First-principles data

Formula & Symmetry & System & Functional & Remark & Result \\
\hline
inward hydrogen diffusion at PtSi(011) (Si-terminated) & - & axes b < a < c, the most weakly bound atom of an adsorbed layer of 10.1 H atoms/nm² (8 per cell), with the others left on the surface, from its most stable site up to 2.37 Å deep to that 2.37 to 4.73 Å deep & RPBE on rescaled rev-vdW-DF2 geometries & not checked against measurements & overall barrier (without zero-point energy) 0.39 eV \\
YAl3N4 & Cm & Ba on Al's site, an ordered alloy, on the 2a site with 4 N neighbours at a mean 1.96 Å & HSE06 & not checked against measurements & zero phonon line (electron capture at charge 0) 3.10 eV; relaxation energy (electron capture at charge 0) 0.79 eV; mean phonon energy (electron capture at charge 0) 63 meV; lower bound on the Huang Rhys factor (electron capture at charge 0) 12.5; classical barrier to nonradiative capture (electron capture at charge 0) 1.70 eV; emission peak if radiative (electron capture at charge 0) 2.32 eV \\
hexagonal Re & P6₃/mmc & Ir diffusion via vacancies, on Re's site, paired with a vacancy of Re & PBEsol on r²SCAN geometries & the same calculation in r2SCAN missed its lab check on differences between solutes & activation energy of diffusion with equilibrium vacancies 5.94 eV; activation energy of diffusion at a fixed vacancy concentration 2.45 eV \\
Pca2_1 ZrO₂ (011) slab in vacuum (6 cation layers) & - & polar axis c, bare & HSE06 on r²SCAN+rVV10 geometries & not checked against measurements & energy of the crystal that it was cut from relative to the bulk monoclinic (P21/c) phase 62.7 meV per cation \\
silicon (100) surface in the 2×1 reconstruction with one hydrogen atom at each end of every dimer & - & etch step (*Si)SiI3 → *SiI + SiI2(g) (SiI2 leaving; once the site has reacted with 2 HI), 1.18 nm² cell & transition-state theory on rev-vdW-DF2//r²SCAN+rVV10 & r2SCAN+rVV10 missed its lab check on barriers; the products lie above the transition state & log10 of the rate constant of crossing the barrier in s⁻¹ (25 °C) -3.8; log10 of the rate constant of crossing the barrier in s⁻¹ (250 °C) 3.5; log10 of the rate constant of crossing the barrier in s⁻¹ (600 °C) 7.4 \\
low-density amorphous InGaZnO₄ (4.75 g/cm³) with one O atom replaced by Cl & - & at an O site originally bonded to Zn at 1.95 Å, Zn at 2.00 Å, Zn at 2.05 Å, In at 2.06 Å, Fermi level at the conduction band minimum, against ½Cl2 and ½O2 & r2SCAN & a learned potential made the glass; not checked against measurements; one site in one model; includes a lasting rearrangement of the glass & formation energy (charge +1) 0.92 eV \\
a-InGaZnO (In:Ga:Zn = 4:1:1) & - & Zn atom (neighbours O at 1.87, 1.91 and 1.93 Å; nearest metal In at 3.05 Å; 1.96 Å from the defect) at an O vacancy with one H 4.2 Å away (charge 0; as H on metal; the missing O was bonded to 1 In and 2 Ga; the metals nearest to the vacant site are In at 1.9 Å, Zn at 2.0 Å, In at 2.4 Å, In at 2.5 Å and Ga at 3.4 Å) & LAK on r²SCAN geometries & not checked against measurements; a learned potential made the glass; the structure isn't a minimum in HSE06; the isotropic part lacks core polarization; this form is never the stable one in HSE06 & isotropic ⁶⁷Zn hyperfine coupling -1.0 MHz; principal ⁶⁷Zn hyperfine value (smallest in size) -5.5 MHz; principal ⁶⁷Zn hyperfine value (middle in size) -8.1 MHz; principal ⁶⁷Zn hyperfine value (largest in size) 10.8 MHz \\
pristine TiN(100) & - & ordered monolayer of the carboxylic acid C7H5F9O2 (R-COOH → RCOO* + ½ H2, R = 1H,1H,2H,2H-perfluorohexyl), 2.8 molecules per nm², 1 per cell & rev-vdW-DF2 & this kind of calculation missed its lab check; such changes were mostly too negative & change in work function on coating 0.74 eV \\